## monoclinic Zr4NiS8(100) surface [C2/m], 8.4 Å film
HSE06 results
work function Φ: 4.0 eV

## VCuAl [P4/nmm], Zr substituting for V, 1 in 8
HSE06 results
substitution energy: 1.3 eV

## tetragonal Ti4Al5(110) surface [I4/mmm], 12.2 Å film
HISS results
average DOS within approximately ±0.2 eV of the Fermi level: 0.525 states/eV per atom

## rhombohedral Mo3Ir2Cu3 [R32], neutral Ir monovacancy (V_Ir), 32-atom cell, from the pure elements
PBEsol results
formation energy E_f: 3.2 eV